Computed values

Crystal & Space group & Case & Method & Remark & Result \\
\hline
GaInO4Zn & #10 & N_O-v_Zn complex, Ga and Zn ordered in rows, charge -2, spin 1/2, on the O site with 2 Ga and 2 Zn at a mean 2.03 Å, about Cs symmetry, nucleus: N with 2 Ga at 1.90 Å and 1 Zn at 1.95 Å, part of the defect and with the most spin & PBEsol on HSE06 geometries & - & a_iso(¹⁴N) 27.0 MHz; b(¹⁴N) in A∥ = a + 2b 38.2 MHz; quadrupolar coupling constant CQ for nitrogen-14 3.65 MHz; site spin magnetisation (Voronoi-cell integration) 0.835 electrons \\
β-N4Si3 & - & Mg_Si, charge -1, spin 1/2, about Cs symmetry, nucleus: N with 3 Si at 1.74 to 1.77 Å, 2.85 Å from the atom with the most spin, mean of 2 alike & r2SCAN on HSE06 geometries & in a test radical the isotropic part was over 25% off the all-electron value & a_iso(¹⁴N) 7.43 MHz; b(¹⁴N) in A∥ = a + 2b 5.17 MHz \\
wurtzite AlN & - & v_Al-H_i complex, charge -1, spin 1/2, about Cs symmetry, nucleus: N with 3 Al at 1.87 Å, with the most spin & DD-PBE0 on HSE06 geometries & - & a_iso(¹⁴N) 26.1 MHz; b(¹⁴N) in A∥ = a + 2b 35.5 MHz; quadrupolar coupling constant CQ for nitrogen-14 5.20 MHz; site spin magnetisation (Voronoi-cell integration) 0.764 electrons \\
cubic BN & - & B_i, charge +2, spin 1/2, about C3v symmetry, nucleus: N with 4 B at 1.50 to 1.59 Å, 2.49 Å from the atom with the most spin, mean of 3 alike & r2SCAN on HSE06 geometries & this charge is never the stable one; in a test radical the isotropic part was over 25% off the all-electron value & a_iso(¹⁴N) 10.2 MHz; b(¹⁴N) in A∥ = a + 2b 1.40 MHz \\
sinoite (N2OSi2) & - & P_Si, charge -2, spin 1/2, about C1 symmetry, nucleus: N with 2 Si at 1.63 Å, 2.68 Å from the atom with the most spin & HSE06 hybrid DFT & this charge is never the stable one & a_iso(¹⁴N) 26.2 MHz; b(¹⁴N) in A∥ = a + 2b 3.85 MHz; quadrupolar coupling constant CQ for nitrogen-14 1.05 MHz; nuclear quadrupole coupling asymmetry η 0.45; site spin magnetisation (Voronoi-cell integration) 0.084 electrons; s-orbital spin population in the atom's PAW sphere 0.009 electrons \\
rutile GeO2 & P42/mnm & N on O's site, charge 0, spin 1/2, about C2v symmetry, nucleus: N with 3 Ge at 1.91 to 1.93 Å, part of the defect and with the most spin & PBEsol on HSE06 geometries & - & a_iso(¹⁴N) 24.1 MHz; b(¹⁴N) in A∥ = a + 2b 37.2 MHz; quadrupolar coupling constant CQ for nitrogen-14 2.94 MHz; site spin magnetisation (Voronoi-cell integration) 0.790 electrons \\
c-Si & - & C_Si-N_i complex, charge 0, spin 1/2, about C1 symmetry, nucleus: N with 3 Si at 1.73 to 1.79 Å, part of the defect, 1.73 Å from the atom with the most spin & r2SCAN on HSE06 geometries & in a test radical the isotropic part was over 25% off the all-electron value & a_iso(¹⁴N) 8.24 MHz; b(¹⁴N) in A∥ = a + 2b 0.91 MHz \\
wurtzite GaN & - & Si_Ga-v_Ga complex, charge -1, spin 1/2, about C1 symmetry, nucleus: N with 3 Ga at 1.92 to 1.93 Å, with the most spin & PBEsol on HSE06 geometries & - & a_iso(¹⁴N) 23.0 MHz; b(¹⁴N) in A∥ = a + 2b 27.6 MHz; quadrupolar coupling constant CQ for nitrogen-14 2.11 MHz; site spin magnetisation (Voronoi-cell integration) 0.610 electrons \\
hexagonal La2O3 & - & N_O-v_La complex, charge +1, spin 1/2, on the O site with 4 La at a mean 2.39 Å, about C1 symmetry, nucleus: N with 2 O at 1.36 to 1.37 Å and 3 La at 2.96 to 3.26 Å, part of the defect and with the most spin & DD-PBE0 on HSE06 geometries & - & a_iso(¹⁴N) 39.3 MHz; b(¹⁴N) in A∥ = a + 2b 39.5 MHz; quadrupolar coupling constant CQ for nitrogen-14 4.97 MHz; site spin magnetisation (Voronoi-cell integration) 0.657 electrons \\
4H-CSi & - & N_i-N_i complex, 4H polytype, charge +1, spin 1/2, about C1 symmetry, nucleus: N with 1 C at 1.39 Å and 2 Si at 1.67 to 1.73 Å, part of the defect, 2.14 Å from the atom with the most spin & HSE06 hybrid DFT & this charge is never the stable one & a_iso(¹⁴N) 6.53 MHz; b(¹⁴N) in A∥ = a + 2b 9.09 MHz; quadrupolar coupling constant CQ for nitrogen-14 2.25 MHz; nuclear quadrupole coupling asymmetry η 0.63; site spin magnetisation (Voronoi-cell integration) 0.162 electrons; s-orbital spin population in the atom's PAW sphere 0.004 electrons \\
alpha-quartz O2Si & - & As_Si-N_O complex, charge +1, spin 1/2, about C1 symmetry, nucleus: N with 1 As at 1.76 Å and 1 Si at 1.76 Å, part of the defect and with the most spin & r2SCAN on HSE06 geometries & in a test radical the isotropic part was over 25% off the all-electron value & a_iso(¹⁴N) 51.6 MHz; b(¹⁴N) in A∥ = a + 2b 40.6 MHz \\
monoclinic HfO2 & #14 & N_O-v_O complex, charge 0, spin 1/2, on the O site with 4 Hf at a mean 2.20 Å and the O site with 3 Hf at a mean 2.08 Å, about C1 symmetry, nucleus: N with 4 Hf at 2.08 to 2.20 Å, part of the defect, 4.38 Å from the atom with the most spin & HSE06 hybrid DFT & - & a_iso(¹⁴N) 3.62 MHz; b(¹⁴N) in A∥ = a + 2b 1.82 MHz; site spin magnetisation (Voronoi-cell integration) 0.060 electrons; s-orbital spin population in the atom's PAW sphere 0.001 electrons; p contribution to the site's PAW-sphere spin magnetisation 0.017 electrons \\